DFT-r2SCAN predicts that Sc₄Ru₃Ir (I4/mmm, no. 139) has a mean Bader basin volume (Sc) of 9.8 Å³, a mean Bader basin volume (Ru) of 22.1 Å³ and a mean Bader basin volume (Ir) of 24.8 Å³.

DFT-r2SCAN gives Ti₅Ir₃ (P4/mmm, no. 123) a mean Bader basin volume (Ti) of 10.8 Å³ and a mean Bader basin volume (Ir) of 21.9 Å³.

r2SCAN+rVV10 predicts that C₃H₆MnN₄O₄ (Pca2₁, no. 29) has a mean Bader basin volume (Mn) of 10.1 Å³, a mean Bader basin volume (C) of 6.8 Å³, a mean Bader basin volume (O) of 16.6 Å³, a mean Bader basin volume (N) of 12.5 Å³ and a mean Bader basin volume (H) of 3.1 Å³.

DFT-r2SCAN gives Sc4Pt3Cu (R-3m) a mean Bader basin volume (Sc) of 10.3 Å³, a mean Bader basin volume (Pt) of 26.6 Å³ and a mean Bader basin volume (Cu) of 18.8 Å³.

DFT-r2SCAN predicts that NbCrRuZn (F-43m) has a mean Bader basin volume (Nb) of 14.3 Å³, a mean Bader basin volume (Cr) of 12.2 Å³, a mean Bader basin volume (Ru) of 19.1 Å³ and a mean Bader basin volume (Zn) of 12.8 Å³.

DFT-r2SCAN gives In₄Ga₅ (I4/mmm, no. 139) a mean Bader basin volume (In) of 23.4 Å³ and a mean Bader basin volume (Ga) of 20.3 Å³.

r2SCAN+rVV10 predicts that Cs₂SiTeS₂ (C2/m, no. 12) has a mean Bader basin volume (Cs) of 40.9 Å³, a mean Bader basin volume (Si) of 8.6 Å³, a mean Bader basin volume (Te) of 55.7 Å³ and a mean Bader basin volume (S) of 38.6 Å³.

r2SCAN+rVV10 gives Ba₆As₃O (Cmc2₁, no. 36) a mean Bader basin volume (Ba) of 33.8 Å³, a mean Bader basin volume (As) of 51.3 Å³ and a mean Bader basin volume (O) of 21.3 Å³.

DFT-r2SCAN gives NbRhP (Pnma, no. 62) a mean Bader basin volume (Nb) of 13.2 Å³, a mean Bader basin volume (Rh) of 15.0 Å³ and a mean Bader basin volume (P) of 14.3 Å³.

DFT-r2SCAN predicts that Ca₂CdTeO₆ (P2₁/c, no. 14) has a mean Bader basin volume (Ca) of 11.8 Å³, a mean Bader basin volume (Cd) of 13.9 Å³, a mean Bader basin volume (Te) of 8.4 Å³ and a mean Bader basin volume (O) of 13.7 Å³.

DFT-r2SCAN predicts that Zr2Co12B7 (P-6) has a mean Bader basin volume (Zr) of 11.6 Å³, a mean Bader basin volume (Co) of 9.9 Å³ and a mean Bader basin volume (B) of 8.0 Å³.

DFT-r2SCAN gives NbCo4Zn (F-43m) a mean Bader basin volume (Nb) of 13.9 Å³, a mean Bader basin volume (Co) of 12.0 Å³ and a mean Bader basin volume (Zn) of 12.4 Å³.